DFT results

Ti_6/CH3–Si(111) (one CH3 on each top-layer Si atom), lowest form found, unreacted with the surface | DFT-PBEsol (remark: the same calculation in r2SCAN+rVV10 missed its lab check; may include a change of the surface itself; includes a change of depth between the clusters; rests on an intact structure that is metastable against reacting with the surface) | energy to split into adsorbed clusters of 4 and 2 atoms 2.81 eV
Rh_6/m-HfO2(-111) with 2.3 terminal OH/nm² and 2.3 bridging OH/nm², lowest form found, unreacted with the surface | r2SCAN+rVV10 (remark: this method missed its lab check; rests on an intact structure that is metastable against reacting with the surface) | energy to split into adsorbed clusters of 4 and 2 atoms 2.25 eV | energy to split into adsorbed clusters of 3 and 3 atoms 2.88 eV